{"formula": "tetragonal Ca7As3O2", "sg": "#139", "xc": "r2SCAN meta-GGA", "elastic constant C33 [GPa]": 94.16, "elastic constant C44 [GPa]": 38.26, "Poisson's ratio (Hill average)": 0.248, "longitudinal speed of sound in a polycrystal [km/s]": 5.689, "transverse speed of sound in a polycrystal [km/s]": 3.292, "elastic Debye temperature [K]": 389.9}